Computed values

We ran PBEsol at r²SCAN's lattice on the complex formed by a carbon-for-arsenic substitution and an arsenic monovacancy in cubic gallium arsenide (charge 0, C1 symmetry) and found that its mean bond length d_C–Ga from the defect C to its 3 nearest Ga atoms (64-atom host supercell, 1×1×1 k-mesh) is 2.026 Å.